Simulation summary

## C15 Co2Ta
PBEsol+DMFT results
largest lasting magnetic moment of any d shell in the paramagnetic regime: 0.268 Bohr magnetons
largest instantaneous d-shell magnetic moment: 1.499 Bohr magnetons
effective mass enhancement: 1.407

## Mg2RuH6 (Fm-3m), +2% uniaxial strain along [111], other dimensions held
DFT-PBEsol results
strain energy Es: 1.022 meV/atom
axial stress under uniaxial loading (tensile positive): 2.942 GPa

## PtCoLa2C (No. 123)
optB88-vdW results
DOS within ~0.2 eV of EF: 0.534 states/eV per atom

## CoCrTa2 (No. 123)
RPA@r2SCAN results
heat of formation: -0.09 eV atom⁻¹

## AgHg2GaSe3S (Cm)
DFT-r2SCAN results
volume: 26.3 Å3/atom

## In2Sc3Ga2As7 (I4mm)
DFT-PBEsol results
volume: 20.6 Å3/atom

## Hf6NO (No. 148), at p = 6 GPa
DFT-r2SCAN results
cell parameter a: 5.495 Å
lattice parameter c: 15.28 Å
ρ_calc: 13.73 g cm⁻³
average nearest-neighbour interatomic distance: 2.205 Å
minimum distance from O to its nearest neighbors: 2.231 Å
maximum first-shell bond length around oxygen: 2.231 Å

## PbSi3 (No. 115)
DFT-PBEsol results
heat of formation: 0.30 eV atom⁻¹